DFT results

Q: What does HSE give for tetragonal ZrO2 (space group P42/nmc, tetragonal)?
A: The calculated direct gap Eg^dir is 5.77 eV.
Measurements on ZrO2 (tetragonal, P42/nmc) find a smallest direct gap of 5.87 eV (film, nanostructure, 5 nm layers in Al2O3 nanolaminate, Al2O3 absorption subtracted, optical transmission and reflection).

Task: estimate the GGA-PBEsol result for Ti2NbO2N3 (space group Cmcm).
Answer: calculated direct gap Eg^dir 0.97 eV